Calculated properties

| Crystal | System | Functional | Remark | Mixing energy relative to isostructural Sc2Sb2STe5 and Sc2As2STe5 sheets [meV per atom] |
|---|---|---|---|---|
| Sc2SbAsSTe5 | sheet | DFT (LDA) | doubtful: it includes the strain energy of another functional's geometry | 8.805 |